Within PBEsol, a (001) slab of tetragonal PbWS4 (space group I41/a) (film thickness 7.8 Å) is found to have an ionization potential (IP) of 6.04 eV.
Within PBE, a (100) slab of monoclinic ScGaO3 (space group C2/m) (film thickness 18.8 Å) (remark: doubtful: it includes the strain energy of another functional's geometry) is found to have a specific surface energy of 0.52 J/m².
The (100) surface of W2MoSi6 (space group C2/m) (11.8 Å film) was studied in PBE, where its WF equals 4.75 eV.
Within PBEsol, a (010) slab of orthorhombic InGaAlSb3 (space group Imm2) (film thickness 6.7 Å) is found to have a specific surface energy of 0.55 J/m².
Within PBEsol, orthorhombic Fe3PtNi8 (space group Pmmm) is found to have a ΔEf of -0.10 eV per atom.
A (110) slab of tetragonal VWGe2Si2 (space group P4/mmm) (film thickness 4.6 Å) was studied in PBEsol, where its density of electronic states g(E) within roughly 0.2 eV on either side of the Fermi level equals 0.768 states/eV per atom.
A sheet of Sn2Pt2S4Te3Se was studied in LAK (remark: doubtful: it includes the strain energy of another functional's geometry), where its ΔEf equals -0.24 eV per atom.
Fe_Ga in orthorhombic In3GaP4 (space group Amm2) (1 out of 4) was studied in PBEsol (remark: doubtful: the moment doesn't fit the electron count, so bands are partly filled on this k-mesh), where its net magnetic moment of the simulation cell (spin only) equals 4.182 μB and its highest spin magnetic moment among all atomic sites equals 2.885 μB.
monoclinic AlGa3N4 (space group Cm) was studied in PET-OMat-S (machine-learned potential), where its ΔEf equals -0.75 eV per atom.
A (010) slab of orthorhombic SnSiO4 (space group Cmmm) (film thickness 6.4 Å) was studied in HSE06, where its ionization potential (IP) equals 8.72 eV.
A two-dimensional crystal of trigonal WSSe (space group P-3m1) (3-layer stack) was studied in HSEsol (remark: doubtful), where its ionization potential (IP) equals 5.65 eV.
Within r2SCAN, the (110) surface of Li2IrGa (space group F-43m) (6.3 Å film) is found to have a density of electronic states g(E) within roughly 0.2 eV on either side of the Fermi level of 0.216 states/eV per atom.
A (001) slab of B1 potassium fluoride (film thickness 5.3 Å) was studied in SevenNet-l3i5 (machine-learned potential), where its specific surface energy equals 0.19 J/m².
Within revTPSS, monoclinic RbAuCl3 (space group C2/m) (remark: doubtful: it includes the strain energy of another functional's geometry) is found to have a ΔEf of -0.99 eV per atom.
monoclinic Ga2Al3InP4As2 (space group Cm) was studied in PBEsol (remark: doubtful), where its effective mass of electrons equals 0.34 mₑ.
A (101) slab of tetragonal SrNi2As2 (space group I4/mmm) (film thickness 3.9 Å) was studied in rVV10, where its electron affinity χ equals 4.60 eV.
Within vdW-DF-cx, a (100) slab of orthorhombic Mo2Re (space group Fmmm) (film thickness 4.7 Å) is found to have a WF of 3.76 eV.
Within PBE, a (100) slab of TaWGe2Si2 (approximately 8 Å thick, indexed in the ordered unit cell, with C on the outermost Ge sites) is found to have a density of electronic states g(E) within roughly 0.2 eV on either side of the Fermi level of 0.525 states/eV per atom.
The (110) surface of Ni2GeSi (space group Pmm2) (4.6 Å film) was studied in RPBE, where its WF equals 4.63 eV.
Within MACE-MPA-0+D3(BJ) (machine-learned potential), V_Pt^{×} (next to 6 S) in trigonal SnPt2S3Se3 (space group P3m1) (36-atom cell, μi = μi(pure element)) is found to have an energy of formation of 3.54 eV.
orthorhombic InGa2P3 (space group Imm2) was studied in GLLB-SC, where its calculated Eg equals 2.29 eV.
When BN (R3m) is measured, the formation enthalpy is -247.6 kJ/mol, or -1.283 eV/atom (r-BN (rhombohedral), 298 K, derived from measured w-BN to r-BN transformation enthalpy, transformation enthalpy calorimetry). r-boron nitride was studied in rVV10 (remark: doubtful: it includes the strain energy of another functional's geometry), where its ΔEf equals -1.33 eV per atom.
Within HSEsol, a (11-20) slab of O3-type sodium chromium disulfide (film thickness 8.8 Å) is found to have a calculated Eg of 1.20 eV.
Within PET-OMat-S (machine-learned potential), a (11-20) slab of trigonal Ti3NbAl2C2 (space group P3m1) (film thickness 4.6 Å) is found to have a specific surface energy of 2.37 J/m².